Simulation summary

1. Bi12O20Ru [I23]: r²SCAN (remark: has imaginary modes) optical permittivity ε_opt 6.44, refractive index 2.54, linear birefringence 0.000, below-bandgap Fresnel reflectance 0.189, electronic polarisability 82.5 Å³ per formula unit, highest LO frequency of the IR-active modes 620 1/cm
2. GaAl3N4 [Pmn21]: r²SCAN optical permittivity ε_opt 4.47, ionic dielectric constant 4.09, refractive index 2.11, linear birefringence 0.042, below-bandgap Fresnel reflectance 0.128, electronic polarisability 10.9 Å³ per formula unit
3. AgCuGa2O4 [P-6m2]: HSE06 optical permittivity ε_opt 4.91, refractive index 2.22, linear birefringence 0.159, below-bandgap Fresnel reflectance 0.143, electronic polarisability 12.3 Å³ per formula unit
4. zinc titanium nitride (ZnTiN2) [P3m1]: HSE06 optical permittivity ε_opt 8.97, refractive index 2.99, linear birefringence 0.418, below-bandgap Fresnel reflectance 0.249, electronic polarisability 7.34 Å³ per formula unit
5. BaAuF6 [P-1]: HSE06 optical permittivity ε_opt 3.02, refractive index 1.74, linear birefringence 0.284, below-bandgap Fresnel reflectance 0.073, electronic polarisability 11.3 Å³ per formula unit
6. clinopyroxene CaMnO6Si2: HSE06 optical permittivity ε_opt 2.94, refractive index 1.72, linear birefringence 0.038, below-bandgap Fresnel reflectance 0.069, electronic polarisability 10.9 Å³ per formula unit; vs experimental value: refractive index 1.71 (johannsenite, at 589 nm, least principal value)
7. lanthanum oxytelluride (La2O2Te) [I4/mmm]: r²SCAN optical permittivity ε_opt 6.18, ionic dielectric constant 15.3, refractive index 2.49, linear birefringence 0.188, below-bandgap Fresnel reflectance 0.182, electronic polarisability 17.0 Å³ per formula unit
8. CoMgO4Sn [Imma]: r2SCAN+U and HSE06 optical permittivity ε_opt 3.50, ionic dielectric constant 5.15, refractive index 1.87, linear birefringence 0.073, below-bandgap Fresnel reflectance 0.092, electronic polarisability 8.87 Å³ per formula unit